First-principles data

formula & symmetry & case & method & remark & result \\
\hline
zinc-blende GaAs & F-43m & interstitial Mo, net spin 1 μB at charge +1 and 0 μB at charge 0 & r²SCAN + one-dimensional multiphonon theory with HSE06 coupling & other routes probably dominate; such values missed their lab check badly, and real capture can be far faster & direct NMP electron capture cross section, 300 K, charge state +1 1.3e-15 cm² \\
HfZrO$_4$ & #7 & Au incorporated on the Hf sublattice, total magnetic moment 0 μB for q = -3 and 1 μB for q = -4 & HISS + one-dimensional multiphonon theory with HSE06 coupling & it has rearranged away from the named sites; one charge is never the lowest (negative U); the carrier changes its orbital on the way; from an extrapolated curve; the repulsion is overstated; such values missed their lab check badly, and real capture can be far faster & direct NMP electron capture cross section, 300 K, charge state -3 2.5e-23 cm² \\